(Ga, Mo) co-doped rutile TiO2 with 2 Ga and 1 Mo on Ti sites in 16 formula units, lowest-energy configuration in the search, zero-stress geometry, symmetry Cm, a ≤ b along the parent rutile axes; PBEsol on r2SCAN+rVV10 geometries (remark: this method missed its lab check); high-frequency dielectric constant along a: 6.92; high-frequency dielectric constant along b: 6.92; ε_∞ (E ∥ c): 8.21
Ru(0001), with a quarter layer of O in hcp hollows (2×2), surface Ru atom (bonded to O and 9 Ru, and to Zn of the adsorbate; 1.2 Å below the adsorbate-free surface's top heavy atom) beside intact adsorbed ZnMe2, coverage 0.99 per nm²; r2SCAN+rVV10 (remark: at best metastable, as a reacted form is lower); d_Ru-O: 2.04 Å; minimum Ru–Ru bond length: 2.54 Å; longest Ru-Ru bond distance: 2.86 Å; Ru–Zn bond length to the adsorbate: 2.83 Å
bare p(2×2) buckled-dimer (100) surface of germanium modified by adding 1.6 HCl per square nanometer, recoil ejection of Cl from the surface, single recoil event of 4.036 eV, outermost Cl knocked outward at 0° to the surface normal, 1 Cl-Ge bond to the substrate, 1.28 nm² supercell at 0 K; r2SCAN molecular dynamics; largest force drawing Cl back toward the surface: 2.17 eV/Å; height gained by the chlorine atom at the force maximum: 0.58 Å; ejection angle from the surface normal as the Cl clears the surface: 18 °; E_kin,∥(Cl) on clearing the surface: 0.06 eV; slab kinetic energy at the moment of Cl escape: 0.13 eV; maximum substrate atom displacement at the moment of Cl escape: 0.39 Å
hydroxylated hexagonal La2O3(0001) at a coverage of 10.0 OH per nm², reaction O-TaCl4* + H2O → O-TaCl3(OH)* + HCl (co-reactant's ligand exchange; following O-H* + TaCl5 → O-TaCl4* + HCl; the grafted Ta is bonded to two O of the surface; one surface proton has also moved), 1.20 nm² supercell; RPBE//r2SCAN+rVV10 (remark: r2SCAN+rVV10 missed its lab check on barriers; a lower path may exist; the saddle may be that of another motion); reaction barrier, largest energy increase from a minimum to a saddle: 0.61 eV; ΔE_TS with reactants at infinite separation as reference: 0.42 eV; reverse barrier (from the adsorbed state): 0.76 eV; E_a,overall incl. desorption (largest energy increase from any state to a later one): 0.61 eV
amorphous oxide of Ga and Zn in the atomic ratio 1:5, O atom (bonded to 2 Ga and 2 Zn; 3.13 Å from the defect) at an O vacancy holding one H (charge +1; as H on metal; the missing O was bonded to 1 Ga and 2 Zn; nearest metals Zn at 1.7 Å, Zn at 1.8 Å, Ga at 2.9 Å, Zn at 3.0 Å and Zn at 3.5 Å); HSE06 on r2SCAN geometries (remark: such values missed their lab check; a learned potential made the glass); ¹⁷O quadrupole coupling C_Q (eQV_zz/h): -1.85 MHz
(100) surface of β-ZrF4 with one ZrF4 unit added, reaction Zr(tfac)2* + 2 F* → ZrF2(tfac)2(g) (tfac = trifluoroacetylacetonate) at the added Zr atom (originally bonded to 6 F), 1.54 nm² supercell; rev-vdW-DF2//r2SCAN+rVV10 (remark: not checked against measurements); etch product desorption energy: 2.00 eV
β-Si3N4(0001) with 6.0 F and 6.0 NH per nm², recoil ejection of H from the surface, kick 50° from the outward normal at a random open azimuth to the H atom, which has 1 H-N bond to the surface and lies 0.45 Å below the highest atom, 1.50 nm² cell at 0 K; r2SCAN molecular dynamics (remark: not checked against measurements; from the kinematics of one elastic head-on hit from behind, so not a sputtering threshold); lowest helium-ion bombardment energy capable of producing the threshold recoil: 11.8 eV; lowest neon-ion bombardment energy capable of producing the threshold recoil: 41.7 eV; lowest argon-ion bombardment energy capable of producing the threshold recoil: 78.7 eV; lowest krypton-ion bombardment energy capable of producing the threshold recoil: 161 eV; lowest xenon-ion bombardment energy capable of producing the threshold recoil: 250 eV; threshold incident electron energy E_th for knock-on ejection: 3.46 keV
2H-WSe2 (P63/mmc) substitutionally doped with fluorine to 3.2×10²⁰ cm⁻³ (1% of the selenium sites), bulk van der Waals crystal, ordered neutral dopants, lattice fixed at undoped-host r2SCAN+rVV10 values, m (Cs) site, without spin-orbit coupling; LAK on r2SCAN+rVV10 geometries (remark: not checked against measurements; another form is close in energy, and other methods may prefer it); F character of the CBM: 0.6 %; CBM exchange splitting ΔE_ex (minority − majority): -0.005 eV
an As vacancy near the interface of pseudomorphic In0.5Ga0.5P on GaAs(001), 4.9 Å into the GaAs from interface 1, at a site bonded to 4 Ga; HSE (remark: one site in one model; a metastable level; the defect moves or rebonds away from this site; not converged with the cell's size; this method missed its lab check); (-2/-3) charge transition level above the VBM of In0.5Ga0.5P: 1.07 eV; E_CBM(In0.5Ga0.5P) − ε(-2/-3): 0.69 eV
Si(111), with one H on each top Si atom, etch step H(g) → H (on the site's neighbour Si), with none of the surface's bonds parted (the first reaction of H• near the Ge-Si back bond of (*Si)GeH2(OH)), 1.15 nm² cell; HSE06-D3(BJ)//r2SCAN+rVV10 with a ωB97M-V cluster correction (remark: not checked against measurements); pre-reaction adsorption energy (negative = favorable): -0.02 eV; energy of reaction (infinitely separated reactants to product): -0.43 eV
amorphous InGaZnO4 surface with 6.9 OH groups per nm², band of the symmetric C-H stretch of CH3 bonded to C (2 modes per cell) at the reacting site before the step O-AlMe(OiPr)* + H2O → O-Al(OH)(OiPr)* + CH4 (earlier: AlMe2(OiPr) monomer binds at O-H and loses Me as CH4), 1.2 nm² surface cell; r2SCAN+rVV10 (remark: such values missed their lab check in r2SCAN+rVV10; one small patch, and a learned potential made the glass); intensity-weighted harmonic frequency ΣI_iω_i/ΣI_i: 3005 cm⁻¹; band position with Morse anharmonic correction: 2878 cm⁻¹; harmonic frequency with H replaced by D: 2160 cm⁻¹
am-Ga2O3, O atom (bonded to 3 Ga; 2.87 Å from the defect) at interstitial H (charge -1; as a hydroxyl; nearest metals Ga at 2.4 Å, Ga at 2.5 Å, Ga at 2.7 Å, Ga at 2.7 Å and Ga at 2.8 Å); r²SCAN (remark: not checked against measurements; a learned potential made the glass; metals trap two of the electrons; without the cell's charged background, about 0.2 eV higher per unit of positive charge; with the core hole its sign may differ); initial-state O 1s core-level shift (CLS) from the mean O binding energy in the defect-free film: 0.03 eV; initial-state ΔBE(O 1s) vs. the same atom without the defect: 0.02 eV
rhombohedral barium titanate, Ni-for-Ba substitution; r²SCAN; shortest Ni–O separation, defect charge +2: 1.80 Å; off-centre displacement of the Ni atom at charge +2: 1.44 Å; shortest Ni–O separation, defect charge +1: 1.81 Å; off-centre displacement of the Ni atom at charge +1: 1.46 Å; shortest Ni–O separation, defect charge -1: 2.02 Å; off-centre displacement of the Ni atom at charge -1: 1.46 Å
a 6-atom Zn cluster on Mo(110), with half a layer of O in threefold hollows (2×1), lowest form found, unreacted with the surface; RPBE (remark: the same calculation in r2SCAN+rVV10 missed its lab check; a larger cell may hold a lower, longer shape; rests on an intact structure that is metastable against reacting with the surface; the flat form isn't level); energy cost of dividing into two surface-bound clusters with 4 and 2 atoms: 0.23 eV
decomposition of HCN* to CH* + N* on the Al/Co termination of CoAl(110) in the presence of preadsorbed aluminum (14.3 atoms/nm²), supercell area of 0.91 nm²; r2SCAN+rVV10//rev-vdW-DF2 (remark: the same calculation in rev-vdW-DF2 missed its lab check on clean surfaces' barriers; the surface itself rearranges; the slab's lower magnetic state isn't used); E_a of the reverse step, with the products adsorbed apart as the reference: 2.62 eV
the gas-phase reaction Ga(Me-amd)3 + H2O → Ga(OH)(Me-amd)2 + HMe-amd, Me-amd: N,N'-dimethylacetamidinato; PBE0-D3(BJ) (remark: not checked against measurements); reaction entropy at 298 K and 1 bar: 48 J/(mol K)